{"compound": "K3Sc3Te5Se", "space_group": "Cm", "method": "PBEsol", "remark": "doubtful", "CBM effective mass [m0]": 0.61}
{"compound": "YHOSe", "space_group": "P21/m", "method": "r2SCAN+D3(BJ)", "CBM effective mass [m0]": 1.51}